Calculated properties

compound, space group, system, functional, result
LaCaGe3, Cmcm, -, r²SCAN, formation energy from the elements -0.7 eV per atom
CuTa2O6, Pmmm, -, r2SCAN+U, size of the spin moment per copper atom with spin-orbit interaction included 0.70 μ_B; net spin moment μ_S from a spin-orbit calculation 0.50 μB per formula unit
AuRh4Ti5, Pmmm, -, r²SCAN, average volume of titanium atoms by Bader partitioning 9.9 Å^3; average volume of rhodium atoms by Bader partitioning 19.9 Å^3; average volume of gold atoms by Bader partitioning 22.6 Å^3
Sc8P3Te3S, R-3m, -, r²SCAN, minimum Sc–P interatomic distance 2.58 Å; minimum Sc–S interatomic distance 2.64 Å; minimum Sc–Te interatomic distance 2.94 Å
Pb2Sr2Li, C2/m, -, r²SCAN, total DOS at the Fermi energy calculated with SOC 0.45 per eV per atom
Ga6NiMg, R-3m, -, r²SCAN, volume per atom 18 Å³ per atom
YZrO3, C2, -, r²SCAN, average volume of yttrium atoms by Bader partitioning 13.0 Å^3; average volume of zirconium atoms by Bader partitioning 13.8 Å^3; average volume of oxygen atoms by Bader partitioning 14.1 Å^3
TlCsSiTe3, C2/m, -, r2SCAN+rVV10, average volume of cesium atoms by Bader partitioning 39.2 Å^3; average volume of thallium atoms by Bader partitioning 34.7 Å^3; average volume of silicon atoms by Bader partitioning 16.0 Å^3; average volume of tellurium atoms by Bader partitioning 46.9 Å^3
NiBaB2O5, P1, -, r2SCAN+U, electron effective mass m_e* at 9° to [1−10] 13 m0; electron effective mass at 21° from the normal to the ab plane 43 m0
Ta3Fe3N, Fd-3m, -, r²SCAN, elastic stiffness C11 439 GPa; elastic stiffness C12 145 GPa; elastic stiffness C44 118 GPa
Au8Ca3Sb, R3m, antimony-121 Mössbauer spectra, r²SCAN, "δ_IS (Sb, rel. to InSb) -2.89 mm/s; eQV_zz(Sb) -0.64 mm/s; electric field gradient V_zz at Sb 1.46 ×10²¹ V/m²; EFG asymmetry parameter η at the Sb site 0.00"
Ca4NiZn, C2/c, -, r²SCAN, magnitude of e²qQ/h at the Zn site 3.07 MHz; highest nuclear quadrupole resonance frequency of zinc 0.846 MHz